Simulation summary

Calculations on BaCu₂As₂ (P4/nmm, No. 129) with r²SCAN yield an α_sol (flat surface) of 51 %, a Q_LSP (−ε′/ε″) at 555 nm of 0.00, a R(555 nm) of 28 %, a T_vis (daylight, 10 nm thick film) of 54 %, an absolute reflectance anisotropy between polarizations at 555 nm of 16 points and an Ep,mid/Ep,max of the three principal plasma energies of 1.
Calculations on SrPd₂Cd₂ (I4/mmm, No. 139) with r²SCAN yield a ρ(300 K) of 8.5 uOhm cm.